| Formula | Symmetry | Theory | Formation energy from the elements [eV/atom] |
|---|---|---|---|
| Mg3PtAg | Cmcm, No. 63 | DFT-r2SCAN | -0.48 |
| NaMn2MoF8 | Cmmm, No. 65 | r²SCAN+U | -2.92 |
| KAgSn2I6 | R3 | r²SCAN+rVV10 | -0.66 |
| TaCoIr2 | P4/mmm, No. 123 | DFT-r2SCAN | -0.54 |
| Tl3Bi3USe8 | R-3m, No. 166 | r²SCAN+rVV10 | -0.69 |
| EuOsIrSi2 | I-4m2, No. 119 | DFT-r2SCAN | -0.87 |
| TlTiVO6 | P42nm, No. 102 | DFT-r2SCAN | -2.18 |
| Tl3BrCl2 | Immm, No. 71 | r²SCAN+rVV10 | -1.09 |
| KPb2IrO6 | Pnnm, No. 58 | DFT-r2SCAN | -1.16 |
| ZnFeO(AsO4) | P212121, No. 19 | r²SCAN+U | -1.56 |
| Li3VSiO4(CO3) | P21/m, No. 11 | r²SCAN+U | -2.42 |
| K2Bi8Se13 | C2/m, No. 12 | r²SCAN+rVV10 | -0.61 |